{"compound": "monoclinic hafnium dioxide", "space_group": "P2₁/c, monoclinic", "system": "Al-F pair (Al(Hf)–F(O)), charge +1, spin 1/2, on the O site with 3 Hf at a mean 2.08 Å, about C1 symmetry, nucleus: O with 1 Al at 1.94 Å and 3 Hf at 2.23 to 2.67 Å, 2.4 Å from the atom with the most spin", "method": "DD-PBE0 on HSE06 geometries", "remark": "a lower, rearranged state exists", "isotropic ¹⁷O hyperfine coupling a [MHz]": -29.9, "axial ¹⁷O hyperfine coupling b (A∥ = a + 2b) [MHz]": -29.7, "quadrupole coupling eQVzz/h of ¹⁷O [MHz]": -3.19, "net spin on the atom (in its Voronoi cell) [electrons]": 0.181}
{"compound": "amorphous InGaZnO₄ with a low mass density of 4.75 g cm⁻³", "system": "In atom (bonded to 5 O; 3.47 Å from the defect) at an O vacancy holding one H (charge -1; as H on metal; the missing O was bonded to 3 In; nearest metals In at 2.0 Å, In at 2.6 Å, In at 2.9 Å, Zn at 3.1 Å and In at 3.6 Å)", "method": "r2SCAN meta-GGA", "remark": "not checked against measurements; a learned potential made the glass; metals trap two of the electrons, and in HSE06 such forms are almost never as stable as charge +1; without the cell's charged background, about 0.2 eV higher per unit of positive charge; with the core hole its sign may differ", "initial-state In 1s binding-energy shift (relative to its element's mean in the defect-free film) [eV]": 0.15, "initial-state In 1s binding-energy shift (relative to the same atom without the defect) [eV]": 0.23}
{"compound": "low quartz (silicon dioxide)", "system": "Zr-O pair (Zr(Si)–Oᵢ), charge 0, atom: Zr with 5 O at 1.94 to 2.17 Å, part of the defect", "method": "HSE06 ΔSCF on r2SCAN geometries", "remark": "such values missed their lab check, which had only other elements", "core-level Zr 3d binding-energy shift (relative to Zr on Si's site at charge 0) [eV]": 0.06}
{"compound": "bare Mo(110)", "system": "etch step NF3(g) → F (on 3 Mo) + NF2 (on 1 Mo) (NF3 breaking its N-F bond), 1.12 nm² cell", "method": "r2SCAN+rVV10", "remark": "not checked against measurements", "activation barrier (from the adsorbed state) [eV]": 0.04, "transition-state energy (relative to the separated reactants) [eV]": -0.46, "reverse barrier [eV]": 3.98, "overall barrier (largest rise from any state to a later one) [eV]": 0.04}
{"compound": "alpha-aluminium oxide", "space_group": "R3̄c, rhombohedral", "system": "Ru in an interstitial position, net spin 2 μB at charge +4 and 1 μB at charge +3", "method": "r2SCAN meta-GGA", "remark": "the same atoms are lower as another defect; it has rearranged away from the named sites; an unsure charge correction", "mass-weighted displacement ΔQ between the charge states (+4/+3) [amu^½ Å]": 1.05, "largest displacement of an atom between the charge states (+4/+3) [Å]": 0.08}
{"compound": "perovskite-structured CaTiO₃", "system": "(001) film at -3% biaxial strain, space group Pm, pseudocubic axes a ≤ b", "method": "GGA-PBEsol", "remark": "the same calculation in PBEsol on the r2SCAN+rVV10 structure missed its lab check", "optical permittivity along a": 6.10, "optical permittivity along b": 6.09, "optical permittivity along c": 5.52}
{"compound": "the gas-phase reaction ZrF(NMe2)3 → Zr(NMe2)3 + F", "method": "a collision-limit estimate on ωB97M-V//PBE0-D3(BJ)", "remark": "not checked against measurements", "log10 of an upper bound on the high-pressure rate constant in s⁻¹ (200 °C)": -56.3, "log10 of an upper bound on the high-pressure rate constant in s⁻¹ (300 °C)": -43.5, "log10 of an upper bound on the high-pressure rate constant in s⁻¹ (400 °C)": -34.5}
{"compound": "Ru(0001) (clean surface)", "system": "O atom (in CO; bonded to C; one of 2 alike) of reacted Cr(CO)6 (split into C4CrO4 (on Ru) and 2 × CO (on Ru)), coverage 0.99 per nm²", "method": "PBEsol ΔSCF on r2SCAN+rVV10 geometries", "remark": "not checked against measurements; other products may be lower", "core-level O 1s binding-energy shift (relative to O bonded to C in gaseous Cr(CO)6, after adding the adsorbate-free surface's work function) [eV]": -4.35}
{"compound": "germanium", "system": "substitutional Ag atom, net spin 1 μB at charge -2 and 0 μB at charge -3", "method": "HSE06 hybrid DFT", "transition level above valence band (-2/-3) [eV]": 0.77, "transition level below conduction band (-2/-3) [eV]": 0.02}
{"compound": "interstitial hydrogen near the Si(001)/SiO₂ interface (model 2)", "system": "0.1 Å into the Si from interface 2, bonded to 2 Si at charge +1, bonded to 1 Si at charge -1", "method": "HSE06 hybrid DFT", "remark": "one site in one model; this method missed its lab check", "isotropic Si-29 hyperfine coupling of the atom with the most spin (charge state 0) [MHz]": -155.3}
{"compound": "amorphous In-Ga oxide (In:Ga = 1:5)", "system": "In atom (bonded to 5 O; 2.75 Å from the defect) at interstitial H (charge +1; as a hydroxyl; nearest metals Ga at 2.4 Å, Ga at 2.5 Å, In at 2.7 Å, Ga at 2.8 Å and Ga at 3.0 Å)", "method": "HSE06 on r2SCAN geometries", "remark": "such values missed their lab check, which had only other elements; a learned potential made the glass; the sign means little, as η is near 1", "quadrupole coupling C_Q of ¹¹⁵In [MHz]": 255}
{"compound": "aluminium nitride", "space_group": "P6₃mc, hexagonal", "system": "intrinsic I1 fault on the (0001) plane, repeated every 47 Å", "method": "HSE06 on r2SCAN geometries", "calculated band gap narrowing [eV]": 0.051, "valence band edge relative to the perfect crystal's [eV]": 0.011, "conduction band edge relative to the perfect crystal's [eV]": -0.041, "calculated band gap without the fault [eV]": 5.596}